a free-standing (011) film of 8 cation layers cut from non-polar orthorhombic (Pbcn) HfO2, indexed on a 4.9 × 5.7 × 5.2 Å cell, with 2 H2O taken up on each face per 38 Å² cell by one-shot HSE06 on r²SCAN+rVV10 orbitals and geometries (remark: not checked against measurements; sensitive to the arrangement of H; the k-mesh can miss a band edge) → electron affinity from the bulk band edge for the surface with the higher vacuum level 1.72 eV, electron affinity E_vac − EC (bulk EC, lower of the two faces' vacuum levels) 1.69 eV